Calculated properties

We ran PBE0-D3(BJ) on r2SCAN+rVV10 geometries on one triplet O2 molecule in amorphous GeSe2 (remark: not checked against measurements; a learned potential made the glass; the search can miss sites where the gas takes an electron or reacts; in some cells the top is approximate, as no saddle converged) and found that its 5-cell median of the bottleneck energy on the easiest permeation path through the glass, relative to the permeant in vacuum is 0.52 eV and its migration barrier from the lowest-energy site to the highest saddle point on the most favorable path through the glass, median across 5 simulation cells is 0.70 eV.

When one Kr atom in a-Y2Si2O7 (at one cell's bottleneck, in a ring of 4 Y, 2 Si and 6 O atoms, centred 1.39 Å from the nearest atom of the undisturbed glass, closest contact Kr to O 2.71 Å) is calculated with rev-vdW-DF2 on r2SCAN+rVV10 geometries (remark: not checked against measurements; a learned potential made the glass; bonds of the glass change; a lower path may be missing), the Ea for permeation (highest transition state on the easiest route through the glass vs. the free gas) is 4.74 eV and the ETS − E_min for diffusion (TS: highest point of the easiest path through the glass, min: lowest-energy site) is 3.83 eV.

When one CO2 molecule in a-TiSi2O6 is calculated with PBE0-D3(BJ) on r2SCAN+rVV10 geometries (remark: not checked against measurements; a learned potential made the glass; for the intact gas, which may also react with the glass; in some cells counted from a lower form of the glass), the 5-cell median of the bottleneck energy on the easiest permeation path through the glass, relative to the permeant in vacuum is 1.03 eV and the migration barrier from the lowest-energy site to the highest saddle point on the most favorable path through the glass, median across 5 simulation cells is 1.50 eV.

When one Ar atom in a-Ga2O3 (at one supercell's bottleneck, with a closest Ar–O contact of 2.50 Å and its centre 1.81 Å from the nearest atom of the empty host) is calculated with PBE0-D3(BJ) on r2SCAN+rVV10 geometries (remark: not checked against measurements; a learned potential made the glass; bonds of the glass change; what the saddle joins is unconfirmed; a lower path may be missing; the top is approximate, as no saddle converged), the Ea for permeation (highest transition state on the easiest route through the glass vs. the free gas) is 5.01 eV and the ETS − E_min for diffusion (TS: highest point of the easiest path through the glass, min: lowest-energy site) is 3.92 eV.

When one triplet O2 molecule in a-SnO2 (at one cell's bottleneck, in a ring of 5 Sn and 5 O atoms, centred 1.66 Å from the nearest atom of the undisturbed glass, closest contact O to O 2.20 Å) is calculated with PBE0-D3(BJ) on r2SCAN+rVV10 geometries (remark: not checked against measurements; a learned potential made the glass; bonds of the glass change; the search can miss sites where the gas takes an electron or reacts; one of the path's saddles is unconfirmed, so the barrier may be too low), the Ea for permeation (highest transition state on the easiest route through the glass vs. the free gas) is 3.92 eV and the ETS − E_min for diffusion (TS: highest point of the easiest path through the glass, min: lowest-energy site) is 3.93 eV.

We ran PBE0-D3(BJ) on r2SCAN+rVV10 geometries on one CO molecule in a-GeS2 (at one supercell's bottleneck, with a closest C–S contact of 3.21 Å and its centre 2.85 Å from the nearest atom of the empty host) (remark: not checked against measurements; a learned potential made the glass; the barrier is only a lower bound for its path) and found that its Ea for permeation (highest transition state on the easiest route through the glass vs. the free gas) is 0.65 eV and its ETS − E_min for diffusion (TS: highest point of the easiest path through the glass, min: lowest-energy site) is 0.96 eV.

We ran rev-vdW-DF2 on r2SCAN+rVV10 geometries on one triplet O2 molecule in a-Hf2Si2O5N2 (at one cell's bottleneck, in a ring of 6 Si, 4 N and 2 O atoms, centred 2.14 Å from the nearest atom of the undisturbed glass, closest contact O to O 2.30 Å) (remark: not checked against measurements; a learned potential made the glass; the search can miss sites where the gas takes an electron or reacts; for the intact gas, which may also react with the glass) and found that its Ea for permeation (highest transition state on the easiest route through the glass vs. the free gas) is 1.92 eV and its ETS − E_min for diffusion (TS: highest point of the easiest path through the glass, min: lowest-energy site) is 1.73 eV.

When one He atom in a-LaAlO3 (at one cell's bottleneck, in a ring of 2 Al, 2 La and 4 O atoms, centred 1.2 Å from the nearest atom of the undisturbed glass, closest contact He to O 2.18 Å) is calculated with rev-vdW-DF2 on r2SCAN+rVV10 geometries (remark: not checked against measurements; a learned potential made the glass; bonds of the glass change), the Ea for permeation (highest transition state on the easiest route through the glass vs. the free gas) is 1.21 eV and the ETS − E_min for diffusion (TS: highest point of the easiest path through the glass, min: lowest-energy site) is 0.95 eV.